{"formula": "In2AlGa2As4Sb", "sg": "No. 8", "xc": "PBE", "computed band gap Eg [eV]": 0.0}
{"formula": "SiGe", "sg": "P-3m1", "case": "Bi substituting for Ge (next to 4 Si), 1 in 16", "xc": "r2SCAN", "remark": "doubtful: it includes the strain energy of another functional's geometry", "substitutional energy [eV]": 1.8}
{"formula": "YGa2", "sg": "No. 191", "case": "(11-20) facet, t_film = 8.5 Å", "xc": "PBE", "surface energy per unit area [J m⁻²]": 1.2}
{"formula": "rock-salt LiCl", "sg": "Fm-3m", "case": "(110) surface, 3.6 Å film", "xc": "r2SCAN", "surface energy per unit area [J m⁻²]": 0.3}
{"formula": "CuZnSe2", "sg": "No. 160", "xc": "PBEsol", "atomic volume [Å3/atom]": 21}
{"formula": "Cd2ZnSTe2", "sg": "No. 156", "case": "(11-20) facet, t_film = 6.5 Å", "xc": "PBE", "electron affinity χ [eV]": 3.6}
{"formula": "FeCoP2S6", "sg": "C2", "case": "sheet, 2 layers", "xc": "rev-vdW-DF2", "magnetic moment per atom [μB per atom]": 0.5}
{"formula": "Sr2ZrTiO6", "sg": "No. 87", "case": "(100) facet, t_film = 11.2 Å", "xc": "PBEsol", "E_vac − E_VBM [eV]": 6.2}
{"formula": "PbBr2", "sg": "No. 62", "xc": "rev-vdW-DF2", "hole eff. mass (directional harmonic avg.) [mₑ]": 1.099}
{"formula": "Sn2Sb2Te5", "sg": "Cm", "xc": "PET-MAD-S 1.6 (machine-learned potential)", "remark": "without LO-TO splitting", "ω_max(Γ) [cm⁻¹]": 133}
{"formula": "GaB5As6", "sg": "No. 8", "xc": "HSEsol", "computed band gap Eg [eV]": 1.1}
{"formula": "Cs4PBr", "sg": "No. 166", "case": "(11-20) facet, t_film = 15.6 Å", "xc": "r2SCAN", "electron affinity χ [eV]": 1.6}
{"formula": "In2GaAlP4", "sg": "No. 160", "case": "Ga_Al^0, 32-atom supercell, referenced to the pure elements", "xc": "r2SCAN", "defect formation energy [eV]": 0.5}
{"formula": "AlGaMgO4", "sg": "No. 160", "case": "(11-20) facet, t_film = 6.3 Å", "xc": "BLYP", "computed direct band gap [eV]": 2.505}
{"formula": "WMoTe4", "sg": "No. 8", "case": "freestanding sheet, number of layers: 3", "xc": "PET-OMat-S+D3(BJ) (machine-learned potential)", "cleavage energy Ecl [J m⁻²]": 0.6}
{"formula": "Ge4Si3C", "sg": "No. 156", "xc": "PBEsol", "ΔHf [eV/atom]": 0.3}